Simulation summary

1. Ga₇AlO₁₂ (space group P1̄), oxygen-site vacancy, site 2i at 0.45 0.22 0.44, in the growth that favours it most: r²SCAN with HSE06 band edges (remark: further charges may be stable) formation energy with Fermi level at valence band top (charge +2) -4.05 eV, formation energy with Fermi level at valence band top (charge +1) -0.97 eV, formation energy with Fermi level at valence band top (charge 0) 1.65 eV
2. BiRhSe (space group P213), O on Se's site, in the growth that favours it most: r²SCAN with HSE06 band edges formation energy with Fermi level in mid gap 1.53 eV
3. Zn₈TeSe₇ (space group F4̄3m), nitrogen incorporated on the selenium sublattice, site 24g at 0.5 0.25 0.25, in the growth that favours it most: r²SCAN with HSE06 band edges formation energy with Fermi level in mid gap 1.69 eV
4. HgCdS₂ (space group Pmn2₁), cadmium-site vacancy: HSE06 (remark: further charges may be stable) transition level above valence band (+4/+2) 0.17 eV, transition level below conduction band (+4/+2) 1.07 eV, transition level above valence band (+2/0) 0.68 eV, transition level below conduction band (+2/0) 0.56 eV, transition level above valence band (0/-2) 0.90 eV, transition level below conduction band (0/-2) 0.34 eV
5. La2Pd2In (space group P4/mbm), (110) surface, ending in Pd over La2Pd2: r2SCAN work function 3.8 eV
6. CdZnTe2 (space group Cm), In on Cd's site, site 2a at 0 0 0, in the growth that favours it most: r²SCAN+rVV10 with HSE06 band edges (remark: further charges may be stable) formation energy with Fermi level in mid gap 0.23 eV
7. HgZnSe₂ (space group I4̄2d), self-trapped electron polaron: r²SCAN+rVV10 (remark: no self-trapped carrier was found) trapping energy 0.00 eV
8. monoclinic HfO₂ (space group P2₁/c), silicon incorporated on the hafnium sublattice neighboring strontium incorporated on the hafnium sublattice: HSE06 (remark: the host may rearrange around Si_Hf–Sr_Hf(0); the host may rearrange around Sr_Hf(0)) binding energy (positive if they attract) (Si_Hf(0) + Sr_Hf(0) → Si_Hf–Sr_Hf(0)) 1.82 eV
9. ZnO(213̄0) slab (space group P6₃mc), outermost layer ZnO (out of Zn₃O₃), subsurface Zn₂O₂ (out of Zn₃O₃) and Zn₂O₂: r2SCAN surface energy 1.3 J/m2
10. Sc11Nb3O24 (space group P1), Nb vacancy, site 1a at 0.39 0.68 0.84: HSE06 transition level above valence band (+3/+2) 1.12 eV, transition level below conduction band (+3/+2) 3.68 eV, transition level above valence band (0/-1) 1.58 eV, transition level below conduction band (0/-1) 3.21 eV, transition level above valence band (-1/-5) 2.04 eV, transition level below conduction band (-1/-5) 2.76 eV
11. SrMgO2 (space group Pnma), (100) surface, ending in Mg (out of SrMg) over half a plane of O, Sr (out of SrMg), O, O, SrMg, 2 O, SrMg and O, from the bulk band edges: HSE06 electron affinity -0.7 eV
12. 4H-SiC (space group P6₃mc), germanium incorporated on the silicon sublattice neighboring scandium incorporated on the silicon sublattice: HSE06 (remark: at or just beyond a band edge in HSE06) transition level above valence band (+1/0) -0.01 eV, transition level below conduction band (+1/0) 3.15 eV